Simulation summary

[DFT (r2SCAN)] InZr4N3 (P63/mmc), species: N2: average E_des (full N₂ desorption) = 7.69 eV per molecule, theoretical gravimetric N₂ release capacity = 8.1 %